Task: estimate the HSE06 result for Ca on Zr's site next to Mg on Zr's site in monoclinic ZrO2 [P21/c] (remark: the host may rearrange around Ca_Zr–Mg_Zr(0)).
Answer: total spin moment for q = 0 0 μB

Q: What does r²SCAN+rVV10 with HSE06 band edges give for a P atom occupying a S lattice site in Rb2S2 [P-62m, No. 189] (site 4h at 1/3 2/3 0.18)?
A: The FWHM at 300 K of the luminescence from hole capture by a centre of charge -1 is 0.45 eV.

Q: What does r²SCAN give for a random substitutional alloy of RuxIr1−xO2 (x = 0.25) [P42/mnm, No. 136]?
A: The mean nearest-neighbour Ru–O distance is 1.98 Å and the mean nearest-neighbour Ir–O distance is 1.98 Å.

Q: What does r²SCAN with HSE06 band edges give for C on Sb's site in half-Heusler ScNiSb [F-43m]?
A: The (0/−) acceptor level above the valence band is 0.02 eV and the (0/−) acceptor level below the conduction band is 0.37 eV.

Task: estimate the r²SCAN+rVV10 result for BaGa2Se4(011) surface [Cccm, No. 66] (terminated by 2 Se, with BaGa2 beneath).
Answer: directionally averaged tensile surface stress 0.5 N/m

Q: What does r²SCAN+rVV10 with HSE06 band edges give for a Li atom occupying a Cd lattice site in ordered CdTe0.75Se0.25 [R3m, No. 160] (site 3a at 0 0 0)?
A: The (0/−) acceptor level above the valence band is 0.07 eV and the (0/−) acceptor level below the conduction band is 1.12 eV.

Task: estimate the r²SCAN result for Cu2ZrF8(013) surface [I222, No. 23] (F-terminated, with F and F beneath).
Answer: E_surf 0.5 J/m²

Task: estimate the r²SCAN with HSE06 band edges result for a Mg atom occupying an Al lattice site in rock-salt AlN.
Answer: (0/−) acceptor level above the valence band 0.05 eV and (0/−) acceptor level below the conduction band 6.00 eV
Experimentally, AlN (P63mc) has a defect level above the valence band of 510 meV, or 0.51 eV (for Mg, acceptor, approximate value, optical and electrical measurements). Experimentally, AlN (wurtzite, P63mc) has a defect level above the valence band of 0.51 eV (for Mg, acceptor).